Relaxed structures from a DFT study of Ti on Si's site at the threading edge (a-type) dislocation in SiC (P63mc)

They can include metastable forms and reference structures, such as a clean host or a free molecule. Learned potentials proposed many of the starting structures, and made any amorphous part.

The defect in the dipole's cell (C240Si239Ti, charge +1, net moment 1 μB), relaxed in r2SCAN:
480
Lattice="13.9724 -16.1839 0.0157 16.7774 16.1839 -0.0009 0 0 10.0766" pbc="T T T"
Si 19.746 -5.753 0.014
Si 3.005 -3.271 0.006
Si 8.902 -3.33 0.009
Si 11.85 -3.2 0.009
Si 21.301 -2.918 0.013
Si 9.946 -0.523 0.008
Si 12.962 -0.449 0.009
Si 16.021 -0.396 0.015
Si 26.497 -0.402 0.015
Si 23.337 -0.282 0.046
Si 4.05 2.108 0.012
Si 7.651 2.099 0.025
Si 10.853 2.242 0.006
Si 9.012 4.913 0.004
Si 12.132 4.998 0.002
Si 16.807 13.046 0
Si 4.804 -0.774 0.076
Si 7.111 -0.802 0.11
Si 19.168 -0.267 0.072
C 5.956 -3.473 1.849
C 22.639 2.541 1.835
C 19.718 2.602 1.835
C 14.846 -13.967 1.9
C 13.499 -11.275 1.898
C 16.63 -11.315 1.909
C 10.436 -11.245 1.887
C 9.004 -8.587 1.881
C 12.04 -8.603 1.892
C 15.117 -8.591 1.901
C 18.23 -8.573 1.909
C 21.332 -8.541 1.912
C 7.483 -6.008 1.876
C 10.504 -5.96 1.887
C 13.529 -5.905 1.897
C 16.614 -5.851 1.902
C 19.743 -5.75 1.914
C 22.887 -5.743 1.911
C 8.906 -3.363 1.885
C 3.019 -3.266 1.887
C 11.852 -3.224 1.898
C 14.883 -3.169 1.901
C 18.011 -3.069 1.906
C 24.589 -3.061 1.907
C 21.312 -2.981 1.915
C 7.295 -0.758 1.936
C 4.676 -0.683 1.927
C 1.834 -0.494 1.876
C 10.035 -0.543 1.888
C 12.979 -0.458 1.894
C 16.003 -0.401 1.903
C 26.52 -0.409 1.902
C 29.585 -0.444 1.899
C 19.08 -0.191 1.944
C 23.415 -0.248 1.927
C 4.109 2.096 1.898
C 7.512 2.058 1.906
C 10.784 2.214 1.897
C 13.892 2.295 1.889
C 25.505 2.324 1.879
C 28.518 2.253 1.891
C 16.878 2.377 1.872
C 5.822 4.814 1.896
C 8.981 4.887 1.904
C 12.107 4.975 1.895
C 15.164 5.031 1.885
C 24.213 5.048 1.87
C 18.15 5.115 1.871
C 21.183 5.144 1.875
C 10.467 7.678 1.896
C 13.562 7.7 1.889
C 16.608 7.72 1.882
C 19.648 7.694 1.877
C 22.725 7.652 1.876
C 21.198 10.216 1.874
C 18.173 10.331 1.882
C 12.047 10.395 1.89
C 15.133 10.379 1.886
C 16.812 13.031 1.887
C 13.753 13.065 1.888
Si 13.213 -14.86 2.527
Si 11.925 -12.16 2.524
Si 15.02 -12.186 2.524
Si 10.504 -9.487 2.524
Si 13.566 -9.495 2.526
Si 16.669 -9.499 2.528
Si 19.789 -9.512 2.528
Si 9.002 -6.854 2.523
Si 5.947 -6.815 2.521
Si 12.029 -6.837 2.525
Si 15.09 -6.791 2.527
Si 18.204 -6.728 2.529
Si 21.32 -6.681 2.531
Si 7.453 -4.293 2.516
Si 4.447 -4.25 2.515
Si 10.42 -4.211 2.523
Si 13.407 -4.122 2.526
Si 16.499 -4.044 2.527
Si 26.122 -3.995 2.532
Si 19.702 -3.885 2.534
Si 22.928 -3.898 2.537
Si 5.975 -1.774 2.513
Si 8.727 -1.62 2.524
Si 3.188 -1.506 2.534
Si 11.572 -1.44 2.523
Si 14.567 -1.383 2.519
Si 17.692 -1.275 2.51
Si 24.866 -1.278 2.532
Si 27.993 -1.344 2.53
Si 5.715 0.972 2.472
Si 9.29 1.179 2.508
Si 2.372 1.254 2.506
Si 12.445 1.319 2.516
Si 15.483 1.382 2.512
Si 26.931 1.361 2.523
Si 18.428 1.501 2.492
Si 23.954 1.466 2.517
Si 4.212 3.912 2.503
Si 7.423 3.895 2.503
Si 10.596 4.019 2.514
Si 13.685 4.088 2.517
Si 25.663 4.084 2.519
Si 16.704 4.152 2.512
Si 19.672 4.312 2.517
Si 22.68 4.27 2.519
Si 8.929 6.724 2.518
Si 12.034 6.781 2.519
Si 15.1 6.81 2.518
Si 18.125 6.85 2.518
Si 24.241 6.779 2.519
Si 21.181 6.859 2.52
Si 19.662 9.419 2.52
Si 10.472 9.505 2.518
Si 13.581 9.489 2.518
Si 16.635 9.475 2.519
Si 18.263 12.08 2.521
Si 15.249 12.15 2.518
Si 17.059 14.805 2.516
Ti 21.429 -0.967 2.573
Si 21.161 1.919 2.599
C 5.954 -1.864 4.328
C 21.165 1.668 4.338
C 13.262 -14.866 4.426
C 11.945 -12.169 4.42
C 15.037 -12.189 4.425
C 10.508 -9.499 4.414
C 13.573 -9.502 4.422
C 16.676 -9.499 4.43
C 19.792 -9.522 4.437
C 9.001 -6.871 4.405
C 12.026 -6.85 4.416
C 5.942 -6.831 4.401
C 15.086 -6.798 4.427
C 18.209 -6.724 4.437
C 21.322 -6.685 4.44
C 4.44 -4.28 4.387
C 7.453 -4.326 4.391
C 10.414 -4.238 4.406
C 13.386 -4.137 4.421
C 16.483 -4.054 4.432
C 26.152 -4.01 4.435
C 22.961 -3.918 4.449
C 19.714 -3.844 4.448
C 8.748 -1.695 4.403
C 3.231 -1.528 4.408
C 11.524 -1.468 4.417
C 14.496 -1.409 4.416
C 28.053 -1.359 4.424
C 17.578 -1.329 4.401
C 24.965 -1.307 4.42
C 21.898 -1.211 4.438
C 5.662 1.053 4.417
C 9.263 1.178 4.425
C 2.41 1.257 4.417
C 12.389 1.307 4.422
C 26.981 1.348 4.417
C 15.416 1.372 4.416
C 23.998 1.432 4.405
C 18.327 1.542 4.402
C 4.216 3.921 4.413
C 7.414 3.868 4.417
C 10.581 4.008 4.418
C 13.664 4.074 4.417
C 16.683 4.146 4.41
C 25.67 4.066 4.413
C 22.675 4.215 4.397
C 19.673 4.252 4.396
C 8.922 6.711 4.421
C 12.028 6.77 4.419
C 15.096 6.798 4.413
C 18.125 6.827 4.402
C 21.177 6.834 4.397
C 24.237 6.761 4.404
C 19.66 9.401 4.398
C 10.475 9.494 4.423
C 13.59 9.478 4.416
C 16.644 9.462 4.407
C 15.277 12.137 4.411
C 18.282 12.067 4.401
C 17.112 14.788 4.411
Si 14.879 -13.973 5.048
Si 10.448 -11.258 5.044
Si 13.513 -11.284 5.045
Si 16.636 -11.319 5.042
Si 9.003 -8.6 5.043
Si 12.042 -8.615 5.044
Si 15.116 -8.6 5.045
Si 18.233 -8.581 5.049
Si 7.478 -6.029 5.042
Si 10.496 -5.979 5.044
Si 13.516 -5.92 5.045
Si 16.603 -5.864 5.049
Si 5.95 -3.52 5.046
Si 8.892 -3.419 5.049
Si 3.044 -3.282 5.035
Si 11.818 -3.244 5.045
Si 14.846 -3.187 5.047
Si 4.787 -0.702 5.003
Si 26.599 -0.418 5.045
Si 23.522 -0.316 5.026
Si 7.498 2.017 5.041
Si 4.109 2.109 5.025
Si 10.75 2.209 5.041
Si 28.557 2.241 5.047
Si 13.836 2.287 5.046
Si 25.54 2.298 5.048
Si 19.733 2.519 5.044
Si 22.638 2.466 5.035
Si 5.82 4.802 5.033
Si 8.969 4.865 5.03
Si 12.09 4.965 5.037
Si 15.144 5.027 5.04
Si 24.212 5.028 5.042
Si 18.151 5.095 5.042
Si 21.183 5.114 5.032
Si 22.72 7.638 5.039
Si 10.465 7.664 5.036
Si 13.561 7.692 5.038
Si 16.611 7.709 5.038
Si 19.649 7.683 5.037
Si 21.195 10.201 5.039
Si 18.184 10.323 5.036
Si 12.063 10.384 5.038
Si 15.148 10.37 5.038
Si 16.847 13.022 5.037
Si 13.795 13.057 5.035
Si 21.33 -8.554 5.05
Si 19.752 -5.75 5.051
Si 22.896 -5.761 5.055
Si 17.986 -3.092 5.056
Si 24.641 -3.073 5.054
Si 21.39 -2.951 5.075
Si 7.262 -1.015 5.097
Si 9.957 -0.561 5.065
Si 1.911 -0.503 5.058
Si 12.89 -0.471 5.051
Si 29.654 -0.452 5.054
Si 15.851 -0.387 5.056
Si 18.624 -0.093 5.133
Si 16.8 2.399 5.056
C 14.866 -13.968 6.942
C 13.505 -11.272 6.934
C 16.628 -11.31 6.938
C 10.442 -11.245 6.929
C 9.006 -8.576 6.922
C 12.04 -8.596 6.931
C 15.115 -8.589 6.938
C 18.233 -8.581 6.947
C 21.333 -8.55 6.949
C 7.484 -5.997 6.916
C 10.494 -5.945 6.925
C 13.52 -5.899 6.935
C 16.611 -5.853 6.945
C 5.951 -3.498 6.907
C 3.037 -3.279 6.904
C 8.869 -3.349 6.915
C 11.814 -3.219 6.928
C 14.859 -3.168 6.936
C 17.998 -3.078 6.949
C 5.13 -0.784 6.876
C 6.769 -0.807 6.891
C 2.034 -0.509 6.939
C 9.805 -0.548 6.942
C 12.869 -0.467 6.936
C 29.676 -0.451 6.941
C 15.908 -0.412 6.936
C 26.597 -0.418 6.936
C 18.942 -0.316 6.904
C 23.55 -0.332 6.91
C 4.108 2.113 6.928
C 7.587 2.09 6.938
C 10.797 2.229 6.937
C 28.544 2.248 6.936
C 13.878 2.293 6.936
C 25.524 2.305 6.93
C 16.868 2.362 6.936
C 22.634 2.547 6.891
C 19.749 2.57 6.898
C 5.831 4.795 6.934
C 8.996 4.901 6.926
C 12.111 4.986 6.929
C 15.166 5.032 6.927
C 18.162 5.115 6.916
C 24.21 5.06 6.917
C 21.183 5.174 6.897
C 10.468 7.685 6.932
C 13.566 7.706 6.928
C 16.614 7.725 6.92
C 19.647 7.71 6.912
C 22.724 7.672 6.913
C 21.195 10.224 6.912
C 18.18 10.338 6.915
C 12.05 10.4 6.932
C 15.143 10.386 6.924
C 16.843 13.033 6.92
C 13.774 13.067 6.925
C 19.747 -5.748 6.95
C 22.876 -5.734 6.954
C 24.591 -3.06 6.951
C 21.297 -2.875 6.97
Si 4.576 -2.492 7.546
Si 22.337 0.849 7.546
Si 21.201 3.484 7.543
Si 16.522 -13.112 7.571
Si 13.359 -13.049 7.568
Si 11.994 -10.367 7.565
Si 15.083 -10.392 7.566
Si 18.228 -10.436 7.569
Si 8.97 -10.309 7.562
Si 7.491 -7.71 7.562
Si 10.524 -7.7 7.564
Si 13.567 -7.692 7.565
Si 16.66 -7.677 7.568
Si 19.774 -7.619 7.57
Si 22.874 -7.589 7.574
Si 5.955 -5.18 7.563
Si 8.962 -5.094 7.567
Si 11.966 -5.004 7.564
Si 15.021 -4.97 7.566
Si 18.129 -4.898 7.569
Si 24.485 -4.862 7.571
Si 21.304 -4.785 7.576
Si 7.339 -2.545 7.569
Si 10.244 -2.329 7.565
Si 13.253 -2.259 7.564
Si 16.325 -2.208 7.568
Si 26.252 -2.19 7.57
Si 19.508 -2.088 7.566
Si 23.069 -2.076 7.576
Si 3.754 0.34 7.568
Si 8.086 0.337 7.587
Si 0.559 0.446 7.561
Si 11.23 0.453 7.572
Si 14.285 0.516 7.575
Si 25.162 0.542 7.568
Si 28.209 0.481 7.571
Si 17.277 0.606 7.594
Si 20.12 0.891 7.555
Si 5.839 2.925 7.571
Si 9.125 3.093 7.561
Si 12.277 3.195 7.564
Si 27.08 3.177 7.566
Si 15.317 3.261 7.57
Si 24.139 3.331 7.554
Si 18.256 3.389 7.558
Si 7.388 5.772 7.556
Si 10.52 5.863 7.557
Si 13.614 5.921 7.559
Si 16.642 5.977 7.559
Si 19.661 5.998 7.557
Si 22.719 5.962 7.558
Si 21.189 8.514 7.558
Si 12.019 8.6 7.558
Si 15.096 8.616 7.557
Si 18.141 8.597 7.556
Si 19.726 11.161 7.556
Si 13.631 11.288 7.556
Si 16.701 11.265 7.556
Si 18.42 13.902 7.555
Si 15.377 13.961 7.554
C 8.959 -10.302 9.443
C 7.493 -7.694 9.441
C 5.96 -5.15 9.434
C 8.98 -5.076 9.449
C 4.52 -2.478 9.429
C 7.398 -2.503 9.435
C 3.564 0.368 9.436
C 8.288 0.376 9.443
C 20.409 0.891 9.438
C 22.042 0.868 9.434
C 24.107 3.336 9.422
C 18.296 3.391 9.422
C 21.202 3.535 9.408
C 16.656 5.981 9.443
C 19.663 6.014 9.435
C 22.722 5.979 9.435
C 21.194 8.525 9.439
C 15.094 8.622 9.449
C 18.137 8.603 9.443
C 19.712 11.167 9.445
C 16.683 11.275 9.449
C 18.369 13.914 9.446
C 15.327 13.969 9.449
C 14.431 -15.725 9.46
C 16.492 -13.103 9.473
C 13.321 -13.038 9.462
C 11.98 -10.358 9.456
C 15.073 -10.383 9.467
C 18.229 -10.435 9.475
C 10.526 -7.691 9.451
C 13.57 -7.679 9.462
C 16.665 -7.667 9.469
C 19.773 -7.607 9.476
C 22.875 -7.581 9.478
C 11.984 -4.986 9.459
C 15.04 -4.953 9.464
C 18.144 -4.879 9.471
C 24.469 -4.853 9.472
C 21.305 -4.781 9.478
C 10.297 -2.304 9.454
C 13.309 -2.239 9.461
C 16.381 -2.187 9.467
C 26.199 -2.182 9.469
C 19.564 -2.062 9.483
C 23.008 -2.076 9.485
C 11.347 0.475 9.453
C 14.395 0.529 9.462
C 28.122 0.491 9.462
C 17.455 0.6 9.466
C 25.027 0.556 9.463
C 5.846 2.885 9.469
C 9.162 3.109 9.468
C 12.324 3.209 9.46
C 27.04 3.189 9.451
C 15.369 3.271 9.451
C 7.391 5.775 9.463
C 10.534 5.874 9.462
C 13.631 5.93 9.454
C 12.018 8.608 9.456
C 13.612 11.297 9.452
Si 19.819 2.575 10.047
Si 22.58 2.551 10.046
Si 14.816 -13.963 10.087
Si 13.486 -11.265 10.085
Si 16.612 -11.306 10.088
Si 10.425 -11.234 10.081
Si 9.001 -8.566 10.079
Si 12.037 -8.588 10.082
Si 15.112 -8.582 10.085
Si 18.231 -8.578 10.087
Si 21.333 -8.544 10.09
Si 7.484 -5.973 10.081
Si 10.503 -5.936 10.082
Si 13.53 -5.888 10.083
Si 16.619 -5.844 10.084
Si 22.879 -5.736 10.089
Si 5.952 -3.434 10.064
Si 14.893 -3.152 10.084
Si 18.029 -3.06 10.084
Si 24.564 -3.046 10.089
Si 1.902 -0.497 10.069
Si 29.592 -0.44 10.089
Si 13.936 2.308 10.081
Si 25.472 2.322 10.077
Si 28.494 2.257 10.083
Si 16.935 2.379 10.073
Si 5.831 4.793 10.073
Si 15.187 5.046 10.076
Si 18.183 5.124 10.07
Si 24.196 5.064 10.07
Si 21.189 5.2 10.078
Si 10.476 7.692 10.076
Si 13.57 7.716 10.076
Si 16.617 7.733 10.075
Si 19.651 7.728 10.077
Si 22.729 7.687 10.077
Si 21.2 10.247 10.078
Si 18.169 10.345 10.077
Si 12.042 10.41 10.073
Si 15.132 10.395 10.075
Si 13.74 13.08 10.074

The defect in the dipole's cell (C240Si239Ti, charge +1, net moment 1 μB), relaxed in r2SCAN:
480
Lattice="13.9724 -16.1839 0.0157 16.7774 16.1839 -0.0009 0 0 10.0766" pbc="T T T"
Si 19.753 -5.748 0.014
Si 3.009 -3.26 0.004
Si 11.872 -3.205 0.007
Si 9.974 -0.533 0.005
Si 26.479 -0.411 0.015
Si 23.313 -0.299 0.029
Si 7.639 2.067 0.015
Si 9.003 4.899 0.003
Si 4.821 -0.753 0.059
Si 19.183 -0.253 0.078
C 5.971 -3.459 1.843
C 7.392 -1.003 1.791
C 19.707 2.618 1.827
C 14.808 -13.957 1.901
C 10.412 -11.255 1.89
C 13.478 -11.273 1.899
C 16.605 -11.297 1.91
C 8.994 -8.595 1.881
C 12.034 -8.611 1.892
C 15.111 -8.584 1.903
C 18.232 -8.571 1.911
C 21.329 -8.552 1.912
C 7.486 -6.009 1.871
C 10.515 -5.979 1.882
C 13.537 -5.905 1.897
C 16.626 -5.845 1.904
C 22.893 -5.763 1.908
C 19.763 -5.735 1.916
C 8.941 -3.412 1.869
C 3.038 -3.235 1.888
C 11.872 -3.228 1.896
C 14.907 -3.167 1.899
C 18.04 -3.057 1.905
C 24.603 -3.082 1.907
C 21.375 -2.94 1.904
C 4.727 -0.618 1.93
C 1.845 -0.481 1.875
C 10.066 -0.543 1.896
C 13.001 -0.46 1.89
C 16.012 -0.387 1.892
C 26.501 -0.417 1.907
C 29.578 -0.443 1.901
C 23.368 -0.321 1.926
C 19.009 -0.131 1.934
C 7.472 1.953 1.904
C 4.025 2.144 1.893
C 10.785 2.208 1.893
C 28.487 2.249 1.896
C 13.89 2.297 1.881
C 25.462 2.298 1.887
C 16.853 2.404 1.854
C 22.583 2.498 1.858
C 5.809 4.795 1.898
C 8.961 4.85 1.903
C 12.1 4.969 1.892
C 15.155 5.041 1.879
C 24.186 5.032 1.876
C 18.141 5.13 1.867
C 21.175 5.148 1.875
C 10.461 7.658 1.895
C 13.559 7.699 1.887
C 16.606 7.732 1.88
C 19.648 7.706 1.876
C 22.721 7.656 1.874
C 21.205 10.23 1.87
C 18.18 10.348 1.882
C 12.049 10.383 1.89
C 15.134 10.384 1.885
C 16.818 13.04 1.886
C 13.756 13.063 1.889
Si 13.179 -14.857 2.532
Si 11.902 -12.162 2.528
Si 14.995 -12.175 2.529
Si 10.493 -9.495 2.525
Si 13.559 -9.494 2.528
Si 16.66 -9.483 2.53
Si 19.787 -9.514 2.531
Si 9.005 -6.863 2.521
Si 5.948 -6.815 2.519
Si 12.04 -6.846 2.525
Si 15.1 -6.782 2.528
Si 18.216 -6.716 2.532
Si 21.323 -6.687 2.536
Si 7.467 -4.3 2.512
Si 4.452 -4.239 2.512
Si 10.458 -4.24 2.519
Si 13.434 -4.119 2.526
Si 16.528 -4.031 2.532
Si 26.131 -4.01 2.536
Si 19.719 -3.86 2.547
Si 22.966 -3.942 2.546
Si 5.981 -1.762 2.518
Si 8.832 -1.696 2.522
Si 3.211 -1.471 2.538
Si 11.615 -1.443 2.528
Si 14.599 -1.377 2.525
Si 17.69 -1.262 2.539
Si 24.873 -1.31 2.548
Si 27.981 -1.348 2.536
Si 5.505 1.097 2.51
Si 9.329 1.165 2.521
Si 2.316 1.275 2.514
Si 12.462 1.313 2.516
Si 15.488 1.386 2.513
Si 23.901 1.444 2.543
Si 26.897 1.354 2.532
Si 18.395 1.56 2.501
Si 4.173 3.947 2.51
Si 7.402 3.857 2.512
Si 10.595 4.01 2.513
Si 13.686 4.087 2.514
Si 25.633 4.069 2.525
Si 16.695 4.165 2.51
Si 22.65 4.243 2.528
Si 19.66 4.322 2.517
Si 8.92 6.707 2.52
Si 12.034 6.772 2.518
Si 15.099 6.814 2.516
Si 24.228 6.766 2.521
Si 18.121 6.86 2.517
Si 21.177 6.86 2.521
Si 19.665 9.428 2.519
Si 10.476 9.485 2.521
Si 13.584 9.484 2.518
Si 16.638 9.484 2.519
Si 18.273 12.097 2.521
Si 15.253 12.153 2.519
Si 17.057 14.81 2.518
Si 21.092 1.863 2.636
Si 21.792 -1.236 2.662
C 5.98 -1.829 4.325
C 13.234 -14.863 4.429
C 11.926 -12.171 4.423
C 15.019 -12.183 4.427
C 10.501 -9.504 4.416
C 13.569 -9.5 4.423
C 16.669 -9.49 4.432
C 19.788 -9.529 4.439
C 9.005 -6.871 4.404
C 12.036 -6.854 4.416
C 5.945 -6.82 4.398
C 15.097 -6.789 4.428
C 18.219 -6.723 4.439
C 21.327 -6.698 4.442
C 4.45 -4.261 4.382
C 7.464 -4.319 4.386
C 10.44 -4.249 4.4
C 13.409 -4.133 4.421
C 16.511 -4.037 4.435
C 26.153 -4.014 4.437
C 8.79 -1.714 4.394
C 3.249 -1.502 4.41
C 11.561 -1.471 4.418
C 14.551 -1.392 4.419
C 28.034 -1.356 4.429
C 17.646 -1.272 4.404
C 24.915 -1.311 4.431
C 5.582 1.092 4.428
C 9.269 1.164 4.429
C 2.378 1.273 4.42
C 12.397 1.301 4.42
C 26.946 1.343 4.424
C 15.428 1.367 4.409
C 23.942 1.417 4.419
C 18.328 1.588 4.378
C 21.08 1.65 4.381
C 4.19 3.937 4.418
C 7.402 3.851 4.42
C 10.579 3.997 4.417
C 13.664 4.07 4.413
C 25.647 4.056 4.418
C 16.675 4.158 4.406
C 22.652 4.209 4.404
C 19.654 4.314 4.394
C 8.92 6.695 4.422
C 12.03 6.761 4.417
C 15.094 6.806 4.41
C 24.229 6.758 4.405
C 18.116 6.854 4.399
C 21.176 6.853 4.397
C 19.664 9.419 4.396
C 10.482 9.474 4.424
C 13.593 9.478 4.415
C 16.645 9.478 4.406
C 15.279 12.146 4.411
C 18.291 12.085 4.4
C 17.109 14.799 4.413
C 22.971 -3.954 4.455
C 19.734 -3.847 4.451
C 21.729 -1.193 4.46
Ti 19.383 -0.165 4.81
Si 10.426 -11.264 5.047
Si 13.494 -11.28 5.047
Si 16.615 -11.304 5.047
Si 8.995 -8.605 5.042
Si 12.038 -8.618 5.045
Si 15.113 -8.59 5.047
Si 7.483 -6.029 5.038
Si 10.508 -5.99 5.043
Si 13.529 -5.915 5.045
Si 5.961 -3.512 5.037
Si 8.923 -3.442 5.043
Si 3.051 -3.264 5.033
Si 11.846 -3.248 5.044
Si 14.876 -3.17 5.044
Si 4.804 -0.668 5.01
Si 12.946 -0.476 5.047
Si 15.992 -0.402 5.031
Si 23.424 -0.337 5.036
Si 7.489 2.014 5.049
Si 4.061 2.136 5.041
Si 10.766 2.203 5.046
Si 13.86 2.277 5.04
Si 16.823 2.385 5.039
Si 22.566 2.453 5.038
Si 19.693 2.586 5.03
Si 5.806 4.802 5.036
Si 8.969 4.854 5.031
Si 12.096 4.956 5.035
Si 15.146 5.029 5.035
Si 24.186 5.019 5.044
Si 18.134 5.12 5.037
Si 21.171 5.131 5.033
Si 22.717 7.644 5.039
Si 10.47 7.651 5.036
Si 13.562 7.691 5.037
Si 16.607 7.723 5.036
Si 19.646 7.694 5.035
Si 21.199 10.211 5.036
Si 18.186 10.335 5.035
Si 12.065 10.377 5.039
Si 15.148 10.377 5.037
Si 16.847 13.029 5.037
Si 13.79 13.057 5.038
Si 14.846 -13.964 5.052
Si 18.231 -8.576 5.05
Si 21.331 -8.56 5.052
Si 16.619 -5.848 5.051
Si 22.906 -5.777 5.058
Si 19.762 -5.744 5.052
Si 24.632 -3.087 5.058
Si 18.015 -3.035 5.056
Si 21.409 -2.955 5.073
Si 7.316 -1.072 5.127
Si 9.999 -0.568 5.063
Si 1.907 -0.493 5.058
Si 29.638 -0.451 5.056
Si 26.563 -0.424 5.051
Si 28.525 2.239 5.051
Si 25.493 2.284 5.054
C 14.845 -13.965 6.945
C 10.427 -11.25 6.932
C 13.491 -11.272 6.937
C 16.614 -11.305 6.941
C 9.002 -8.578 6.922
C 12.037 -8.6 6.931
C 15.112 -8.586 6.94
C 18.232 -8.582 6.948
C 7.487 -5.995 6.911
C 10.503 -5.951 6.922
C 13.527 -5.9 6.935
C 16.62 -5.851 6.946
C 5.954 -3.495 6.894
C 8.889 -3.359 6.904
C 3.044 -3.266 6.904
C 11.831 -3.223 6.927
C 14.877 -3.168 6.936
C 5.145 -0.775 6.877
C 6.788 -0.809 6.89
C 9.827 -0.556 6.934
C 2.031 -0.502 6.94
C 12.895 -0.471 6.933
C 15.943 -0.419 6.92
C 26.58 -0.423 6.941
C 29.666 -0.449 6.943
C 18.976 -0.332 6.858
C 23.524 -0.343 6.917
C 4.084 2.122 6.937
C 7.584 2.081 6.939
C 10.802 2.221 6.939
C 28.522 2.245 6.939
C 13.885 2.288 6.929
C 25.5 2.296 6.937
C 16.875 2.356 6.923
C 22.618 2.55 6.896
C 19.739 2.592 6.896
C 5.823 4.789 6.937
C 8.991 4.889 6.927
C 12.11 4.978 6.927
C 15.164 5.033 6.922
C 18.153 5.129 6.913
C 24.198 5.058 6.921
C 21.176 5.184 6.899
C 10.468 7.672 6.932
C 13.565 7.704 6.927
C 16.61 7.735 6.918
C 19.644 7.721 6.91
C 22.721 7.678 6.913
C 21.196 10.233 6.909
C 18.181 10.349 6.914
C 12.051 10.393 6.933
C 15.143 10.39 6.924
C 16.845 13.04 6.92
C 13.773 13.067 6.927
C 21.331 -8.56 6.951
C 19.755 -5.751 6.952
C 22.881 -5.75 6.957
C 18.017 -3.073 6.953
C 24.592 -3.07 6.954
C 21.319 -2.897 6.972
Si 7.357 -2.569 7.547
Si 4.585 -2.483 7.543
Si 17.354 0.573 7.53
Si 20.108 0.895 7.536
Si 21.186 3.489 7.547
Si 16.496 -13.103 7.574
Si 13.334 -13.048 7.57
Si 11.978 -10.37 7.566
Si 15.068 -10.386 7.568
Si 18.219 -10.433 7.571
Si 8.955 -10.313 7.564
Si 7.487 -7.711 7.56
Si 10.521 -7.707 7.563
Si 13.565 -7.69 7.566
Si 16.66 -7.671 7.569
Si 19.775 -7.617 7.571
Si 5.958 -5.181 7.556
Si 8.972 -5.106 7.561
Si 11.977 -5.008 7.563
Si 15.032 -4.965 7.565
Si 18.141 -4.886 7.568
Si 24.485 -4.872 7.572
Si 21.314 -4.786 7.577
Si 10.266 -2.337 7.56
Si 13.278 -2.26 7.561
Si 16.351 -2.198 7.561
Si 26.244 -2.196 7.571
Si 19.525 -2.061 7.56
Si 23.063 -2.091 7.574
Si 3.749 0.347 7.565
Si 8.119 0.336 7.568
Si 0.546 0.448 7.561
Si 11.261 0.446 7.567
Si 14.33 0.507 7.558
Si 25.133 0.529 7.569
Si 28.19 0.477 7.572
Si 22.319 0.855 7.553
Si 5.827 2.925 7.572
Si 9.129 3.085 7.561
Si 12.29 3.188 7.56
Si 27.053 3.17 7.57
Si 15.331 3.252 7.556
Si 24.115 3.327 7.559
Si 18.247 3.394 7.552
Si 7.385 5.766 7.557
Si 10.521 5.853 7.556
Si 13.615 5.916 7.556
Si 16.637 5.982 7.555
Si 19.652 6.003 7.555
Si 22.709 5.964 7.559
Si 21.185 8.518 7.556
Si 8.903 8.586 7.558
Si 12.018 8.592 7.557
Si 15.093 8.618 7.556
Si 18.138 8.603 7.554
Si 19.727 11.169 7.554
Si 13.629 11.286 7.556
Si 16.699 11.27 7.555
Si 18.419 13.908 7.555
Si 15.372 13.961 7.555
C 8.944 -10.307 9.446
C 7.49 -7.694 9.439
C 10.521 -7.699 9.449
C 5.962 -5.149 9.429
C 8.988 -5.088 9.441
C 4.529 -2.464 9.432
C 7.413 -2.538 9.4
C 3.564 0.375 9.437
C 8.311 0.365 9.422
C 17.476 0.604 9.44
C 20.41 0.9 9.435
C 22.033 0.863 9.439
C 15.368 3.276 9.439
C 24.085 3.329 9.433
C 18.29 3.404 9.416
C 21.197 3.54 9.411
C 16.649 5.99 9.439
C 19.657 6.023 9.434
C 22.714 5.983 9.436
C 21.191 8.532 9.437
C 15.09 8.626 9.448
C 18.135 8.613 9.442
C 19.715 11.18 9.444
C 16.683 11.28 9.449
C 18.372 13.921 9.446
C 14.424 -15.723 9.462
C 16.467 -13.095 9.475
C 13.298 -13.038 9.465
C 11.964 -10.362 9.458
C 15.058 -10.38 9.469
C 18.22 -10.438 9.478
C 13.565 -7.68 9.462
C 16.664 -7.667 9.471
C 19.774 -7.61 9.478
C 22.873 -7.593 9.478
C 11.99 -4.991 9.457
C 15.049 -4.954 9.464
C 18.155 -4.878 9.471
C 24.47 -4.864 9.473
C 21.313 -4.784 9.483
C 10.31 -2.311 9.452
C 13.324 -2.243 9.458
C 16.401 -2.186 9.465
C 26.198 -2.189 9.471
C 19.589 -2.059 9.494
C 23.015 -2.09 9.48
C 11.363 0.468 9.45
C 14.414 0.528 9.451
C 25.006 0.542 9.472
C 28.108 0.486 9.466
C 5.83 2.874 9.471
C 9.151 3.09 9.473
C 12.325 3.204 9.456
C 27.016 3.182 9.456
C 7.383 5.764 9.465
C 10.525 5.86 9.462
C 13.624 5.928 9.45
C 12.013 8.6 9.456
C 13.61 11.295 9.453
C 15.326 13.97 9.45
Si 19.809 2.581 10.045
Si 14.789 -13.959 10.088
Si 13.468 -11.264 10.086
Si 16.595 -11.296 10.089
Si 10.405 -11.24 10.083
Si 8.994 -8.572 10.079
Si 12.032 -8.593 10.083
Si 15.107 -8.577 10.086
Si 18.23 -8.574 10.088
Si 21.33 -8.549 10.09
Si 7.487 -5.978 10.075
Si 10.513 -5.948 10.078
Si 13.54 -5.887 10.083
Si 16.63 -5.837 10.085
Si 22.88 -5.745 10.086
Si 5.956 -3.437 10.053
Si 8.923 -3.35 10.069
Si 14.917 -3.148 10.083
Si 18.052 -3.051 10.084
Si 24.565 -3.057 10.086
Si 21.315 -2.916 10.075
Si 7.124 -0.833 10.078
Si 1.896 -0.492 10.067
Si 12.992 -0.452 10.08
Si 16.052 -0.387 10.08
Si 29.58 -0.441 10.09
Si 4.021 2.123 10.074
Si 10.861 2.234 10.077
Si 13.948 2.304 10.072
Si 25.443 2.31 10.082
Si 28.468 2.253 10.087
Si 16.938 2.375 10.055
Si 22.555 2.54 10.063
Si 5.822 4.791 10.073
Si 12.131 4.991 10.076
Si 15.185 5.046 10.07
Si 18.176 5.13 10.068
Si 24.178 5.057 10.075
Si 21.179 5.202 10.08
Si 10.472 7.68 10.075
Si 13.568 7.712 10.074
Si 16.614 7.738 10.074
Si 19.647 7.732 10.076
Si 22.724 7.687 10.076
Si 21.199 10.25 10.073
Si 12.041 10.401 10.074
Si 15.13 10.396 10.075
Si 18.17 10.353 10.076
Si 16.806 13.049 10.076
Si 13.737 13.076 10.075
